Compound, Space group, Functional, Remark, top zone-centre optical mode [cm-1]
tetragonal AgNaZnSiTe₄, I4̄, DFT-PBEsol, without LO-TO splitting, 351
tetragonal Tl₈Al, I4/mmm, PET-OMat-S (machine-learned potential), without LO-TO splitting, 107